[r2SCAN] Zn6PtCa12 [Im-3, no. 204]: plasma frequency = 2.36 eV, rms Fermi velocity = 2.69 ×10⁵ m/s, resistivity times mean free path = 26.3 ×10⁻¹⁶ Ω m²
[r2SCAN] Ga2In3Ni4 [C2/m, no. 12]: plasma frequency = 4.44 eV, rms Fermi velocity = 5.53 ×10⁵ m/s, resistivity times mean free path = 14.8 ×10⁻¹⁶ Ω m², lowest plasma frequency = 3.67 eV, highest plasma frequency = 5.46 eV, resistivity times mean free path along best axis = 11.0 ×10⁻¹⁶ Ω m²
[r2SCAN] SnPd4Mg2Y [R-3m, no. 166]: plasma frequency = 4.62 eV, rms Fermi velocity = 7.45 ×10⁵ m/s, resistivity times mean free path = 17.9 ×10⁻¹⁶ Ω m², lowest plasma frequency = 3.68 eV, highest plasma frequency = 5.02 eV, resistivity times mean free path along best axis = 15.5 ×10⁻¹⁶ Ω m²
[r2SCAN] NiPt3 [I4/mmm]: plasma frequency = 5.98 eV, rms Fermi velocity = 4.11 ×10⁵ m/s, resistivity times mean free path = 6.57 ×10⁻¹⁶ Ω m², lowest plasma frequency = 5.60 eV, highest plasma frequency = 6.15 eV, resistivity times mean free path along best axis = 6.12 ×10⁻¹⁶ Ω m²